ωB97M-V/SMD//B3LYP-D4 run on intermediate in the aqueous oxidation of the Si-H bond of SiHF2-H by peracetic acid, 3 further explicit waters, etchant at 1 mol/L, multistep oxidation; at this point: adduct finished: Wiberg bond index of the Si–H bond to the leaving group = 0.84, q_IAO(central Si) = 1.46 e, IAO atomic charge on the departing H atom = -0.23 e, WBI(Si–O, new bond) = 0.44
PBE0-D3(BJ)//ωB97X-D3(BJ) run on gas-phase dissociative ionization e⁻ + TaCl5(thf) → TaCl4(thf)⁺ + Cl + 2 e⁻, thf: tetrahydrofuran (remark: not checked against measurements) finished: thermochemical reaction threshold ΔE(0 K) = 10.09 eV
ωB97X-D3(BJ) run on gaseous BHBr⁺, singlet, cation of: bromohydridoboron finished: harmonic frequency 1 of 4 (lowest to highest) = 708 cm^-1, harmonic frequency 2 of 4 (lowest to highest) = 709 cm^-1, harmonic frequency 3 of 4 (lowest to highest) = 966 cm^-1, harmonic frequency 4 of 4 (lowest to highest) = 2856 cm^-1
harmonic transition-state theory on r2SCAN+rVV10//rev-vdW-DF2 run on surface reaction CH₃CHCH(a) → CH₃CCH(a) + H(a) on the N termination of ε-TaN(101̄1) (remark: the same calculation in rev-vdW-DF2 missed its lab check on barriers) finished: log10 kf(200 °C) in s⁻¹ = 8.4, log10 kf(300 °C) in s⁻¹ = 9.3, log10 kf(400 °C) in s⁻¹ = 10.0, log10 of the reverse rate constant in s⁻¹ at 300 °C, per site at unit coverages = 1.2
PBE0-D3(BJ)//ωB97X-D3(BJ) run on formation of the AsO(OH)⁺/OH⁻ ion pair in electron collisions with free AsO(OH)₂ molecules (remark: not checked against measurements) finished: thermochemical reaction threshold ΔE(0 K) = 10.46 eV
ωB97M-V//ωB97X-D3(BJ) run on the gas-phase dissociative electron attachment e⁻ + AlMe(NHtBu) → AlMe + NHtBu⁻ (remark: not checked against measurements) finished: thermochemical reaction threshold ΔE(0 K) = 1.82 eV
ωB97X-D3(BJ) run on gaseous CuO2, name: copper dioxide (remark: a ground state's spin is unsure) finished: harmonic frequency 1 of 4 (lowest to highest) = 102 cm^-1, harmonic frequency 2 of 4 (lowest to highest) = 168 cm^-1, harmonic frequency 3 of 4 (lowest to highest) = 620 cm^-1, harmonic frequency 4 of 4 (lowest to highest) = 691 cm^-1
optB88-vdW//r2SCAN+rVV10 run on a-Si₃N₄ with 4.3 NH₂/nm² and 4.3 NH/nm², reaction N-H* + MoCl5 → N-MoCl4* + HCl at a full inhibitor layer of benzotriazole (bound by benzotriazole + NH2* → C6H4N3* + NH3; 3.4 per nm²), less one molecule per cell,, 1.16 nm² cell (remark: not checked against measurements; its edge-sharing tetrahedra may be unusually reactive; one patch of a glass that a learned potential made; the slab has a lower form) finished: ΔEr for non-interacting reactants going to non-interacting products = -0.29 eV